Compound & Space group & System & Theory & Remark & Result & expt. \\
\hline
ThNiPb & F-43m & (110) surface, 11.6 Å film & TM & doubtful: it includes the strain energy of another functional's geometry & specific surface energy 1.6 J m⁻² & - \\
PbSrSe$_2$ & R$\bar{3}$m & (11$\bar{2}$0)-oriented surface, 8.7 Å film & DFT-r2SCAN & - & ionization potential 4.5 eV & - \\
Ag8Ge & I4/mmm & (100) surface, 12.9 Å film & DFT (LDA) & - & WF 4.6 eV & - \\
YSc7 & Fm-3m & La substituting for Y, 1 in 4 & DFT-HSE06 & - & mean density of states in a window of roughly ±0.4 eV centred on E$_F$ 1.407 states/eV per atom & - \\
ZrAuZn2 & F-43m & (110) surface, 6.8 Å film & DFT-r2SCAN & - & average nearest-neighbor distance ⟨d$_{NN}$⟩ 2.693 Å; vertical distance between the film's topmost and bottommost nuclei 5.532 Å; shortest interatomic distance 2.660 Å & - \\
CoCuS$_2$ & - & (11$\bar{2}$0) slab, about 12 Å thick (on the ordered crystal's own axes), with Zn for the outermost Co & DFT (LDA) & - & theoretical band-gap energy 0.0 eV & - \\
Ti2PdPt & C2/m & - & DFT-PBEsol & - & enthalpy of formation -0.8 eV per atom & - \\
CsInBiH & P3m1 & (11-20) surface, 7.1 Å film & DFT-HSE06 & - & electron affinity χ 2.4 eV & - \\
ordered Ga$_{0.4}$Al$_{0.6}$ & R$\bar{3}$m & neutral Al-site vacancy (next to 6 Al and 6 Ga), 65-atom cell & DFT (LDA) & - & mean density of states in a window of roughly ±0.4 eV centred on E$_F$ 0.381 states/eV per atom & - \\
GaNi$_2$Sc$_4$Ge$_4$ & C2/m & (110)-oriented surface, 3.8 Å film & DFT-PBEsol & - & average nearest-neighbor distance ⟨d$_{NN}$⟩ 2.463 Å; vertical distance between the film's topmost and bottommost nuclei 2.310 Å; shortest interatomic distance 2.302 Å & - \\
Heusler InAg$_2$Y & - & (110)-oriented surface, 4.9 Å film & DFT (LDA) & doubtful: it includes the strain energy of another functional's geometry & specific surface energy 1.3 J m⁻² & - \\
BaSrZn2Sn2 & P-3m1 & (11-20) surface, 9.2 Å film & optPBE-vdW & - & WF 3.4 eV & - \\
HfScGe$_4$ & Amm2 & - & DFT-r2SCAN & - & enthalpy of formation -0.6 eV per atom & - \\
GeSiN$_2$O & Cc & (010)-oriented surface, 8.5 Å film & DFT-PBEsol & - & specific surface energy 1.9 J m⁻² & - \\
Pt8Au & I4/mmm & Pd substituting for Pt (next to 1 Au and 11 Pt), 1 in 24 & BEEF-vdW & doubtful: it includes the strain energy of another functional's geometry & substitutional energy -0.1 eV & - \\
Ni$_6$FeMn & P4/mmm & neutral Ni-site vacancy (next to 2 Fe, 2 Mn and 8 Ni), 32-atom cell & DFT-PBEsol & - & average displacement of first-nearest-neighbor atoms away from the defect site -0.024 Å; maximum host-atom displacement Δr$_{max}$ 0.082 Å & - \\
C15 Co$_2$Ti & Fd$\bar{3}$m & - & rSCAN & - & mean density of states in a window of roughly ±0.4 eV centred on E$_F$ 1.321 states/eV per atom & - \\
indium bismuthide (InBi) & P$\bar{6}$m2 & (11$\bar{2}$0)-oriented surface, 12.0 Å film & optPBE-vdW & - & mean density of states in a window of roughly ±0.2 eV centred on E$_F$ 0.646 states/eV per atom & - \\
AlPdMg$_2$ & P6$_3$/mmc & (0001)-oriented surface, 12.9 Å film & PET-MAD-S 1.6 (machine-learned potential) & - & specific surface energy 0.9 J m⁻² & - \\
In$_6$Cu$_7$ & R$\bar{3}$m & Hg at the In position (16-fold site), 1 in 24 & r2SCAN+SOC & - & mean density of states in a window of roughly ±0.4 eV centred on E$_F$ 0.326 states/eV per atom & - \\
SnZrS$_4$ & C2/m & neutral Sn self-interstitial, 36-atom cell & HSE06+D3(BJ) & - & theoretical maximum bandgap in the neighbourhood of the Fermi energy 0.347 eV; theoretical E$_{gap}$ (HOMO-LUMO) 0.000 eV & - \\
Mn$_3$Ge & R$\bar{3}$m & - & vdW-DF-C09 & - & mean density of states in a window of roughly ±0.4 eV centred on E$_F$ 1.243 states/eV per atom; spin polarization ratio near the Fermi energy -14.72 %; largest local spin magnetic moment μ$_{spin}$ 2.375 μB & Mn3Ge (D0_19, P63/mmc): ordered moment 2.4 μB (for Mn, 77 K, composition Mn3.4Ge) \\
FeMnBaAs$_2$ & I$\bar{4}$m2 & - & PBEsol+DMFT & - & largest long-lived d-shell local moment in the paramagnetic state 3.439 μB; maximum equal-time d-shell moment 3.625 μB & - \\
ZnPd$_5$Ti$_4$ & P4/mmm & neutral Zn-on-Ti antisite defect (site 1 of 2), 40-atom cell, from the pure elements & r2SCAN+SOC & doubtful: it includes the strain energy of another functional's geometry & energy of formation -0.2 eV & - \\
ordered W$_{0.5}$Mo$_{0.5}$Ru$_3$ & P$\bar{3}$m1 & - & DFT-HSE06 & - & mean density of states in a window of roughly ±0.4 eV centred on E$_F$ 0.803 states/eV per atom & - \\
Nb$_2$Cu$_3$O$_8$ & P$\bar{1}$ & Be at the Cu position (site 1 of 2), 1 in 6 & DFT-r2SCAN & not the ground state & net magnetic moment of the simulation cell (spin only) 5 μB; largest local spin magnetic moment μ$_{spin}$ 0.677 μB & - \\
TaS2 & - & Bi substituting for S in a sheet, 1 in 24 & PET-OMAD-S (machine-learned potential) & - & substitutional energy 2.3 eV & - \\
Ca4GeS5 & I4 & (100) surface, 4.4 Å film & DFT-PBEsol & - & theoretical E$_g$^dir 1.060 eV & - \\
GaAl2AsSb2 & I-4m2 & (100) surface, 4.2 Å film & TASK & - & electron affinity χ 3.1 eV & - \\
ordered MoS$_{1.75}$Te$_{0.25}$ & P3m1 & Re at the Mo position (site 4 of 4), 1 in 12 & r2SCAN+rVV10 & - & substitutional energy 1.4 eV & - \\
YTlGeBr6 & - & (11-20) film, about 14 Å thick (on the ordered crystal's own axes), with Cl for the outermost Br & DFT-HSE06 & - & theoretical E$_g$^dir 4.180 eV & - \\
LiAgMoO4 & I-4 & (100) surface, 5.0 Å film & DFT-HSE06 & - & theoretical band-gap energy 4.5 eV & - \\